{"formula": "Si-site C complexed with H in the vicinity of the interface between SiO2 and basal-plane 4H-SiC", "case": "6.4 Å deep in 4H-SiC, interface 2, C-face (000-1) 4H-SiC/SiO2", "xc": "r2SCAN", "remark": "one site in one model; not checked against measurements", "H trapping energy relative to the H interstitial 7.0 Å into 4H-SiC (positive = bound), EF = EC of 4H-SiC [eV]": 0.90}